Task: estimate the DD-PBE0 on HSE06 geometries result for Fe on Zn's site in wurtzite ZnO (space group P63mc) (charge +1, spin 5/2, about C3v symmetry, nucleus: Zn with 4 O at 1.95 to 2.04 Å, 3.24 Å from the atom with the most spin, mean of 3 alike).
Answer: CQ(⁶⁷Zn) 14.2 MHz and spin density integrated over the atom's Voronoi cell 0.005 electrons

Task: estimate the DFT-HSE06 result for a P_O center in InGaZnO4 (indium gallium zinc oxide) (space group P2/m, no. 10) (Ga and Zn ordered in rows, charge 0, spin 1/2, on the O site with 2 Ga and 2 Zn at a mean 2.03 Å, about Cs symmetry, nucleus: Zn with 4 O at 1.92 to 2.04 Å and 1 P at 2.42 Å, 2.42 Å from the atom with the most spin) (remark: this charge is never the stable one).
Answer: CQ(⁶⁷Zn) -9.05 MHz, nuclear quadrupole coupling asymmetry η 0.18, spin density integrated over the atom's Voronoi cell 0.080 electrons, net s-electron spin within the atom's projector augmented-wave sphere 0.005 electrons, l = 1 component of the spin population in the atom's PAW sphere 0.010 electrons and atomic d spin population ρd (PAW sphere) 0.040 electrons